{"formula": "In5P3Sb2", "sg": "I-4m2", "xc": "PBEsol", "formation energy [eV per atom]": -0.11}
{"formula": "orthorhombic NbTiSe4", "sg": "Pmn2_1", "xc": "r²SCAN", "formation energy [eV per atom]": -0.99}
{"formula": "monoclinic Pt2Ni2SiGe3", "sg": "Pm", "xc": "revTPSS", "formation energy [eV per atom]": -0.50}
{"formula": "orthorhombic CoAgCu", "sg": "Imm2", "xc": "SevenNet-0 (machine-learned potential)", "formation energy [eV per atom]": 0.32}
{"formula": "hexagonal Li2MoNi3O8", "sg": "P6_3mc", "xc": "PBE+U", "formation energy [eV per atom]": -1.62}
{"formula": "hexagonal WAs2", "sg": "P6_222", "xc": "revTPSS", "formation energy [eV per atom]": 0.29}
{"formula": "rhombohedral K4Cl3Br", "sg": "R-3m", "xc": "RPBE+D3", "remark": "doubtful: it includes the strain energy of another functional's geometry", "formation energy [eV per atom]": -2.10}
{"formula": "tetragonal MgSnO2", "sg": "P4mm", "xc": "rev-vdW-DF2", "formation energy [eV per atom]": -1.95}